With harmonic transition-state theory on optB88-vdW//rev-vdW-DF2, we obtain for the reaction H2* → 2 H* on Ru(0001) precovered with 0.6 cymene per nm² (1.59 nm² cell, cymene: p-cymene) (remark: the same calculation in rev-vdW-DF2 missed its lab check on clean surfaces' barriers; any barrier to entering the layer is left out) a log₁₀ of the reaction probability per gas-surface collision at 300 °C, without blocking by the layer of 0.0.